[HSE06] monoclinic HfO2 in P21/c, Nb on Hf's site next to Si on Hf's site, charge -1, spin 1, about C1 symmetry, nucleus: Nb with 7 O at 2.10 to 2.31 Å, part of the defect and with the most spin (remark: transition-metal guests' couplings missed their lab check; much of the isotropic part may be the PAW potential's error; the PAW potential put a test molecule's isotropic part far off; the orbital term is left out, and may be large): A_iso(⁹³Nb) = -238 MHz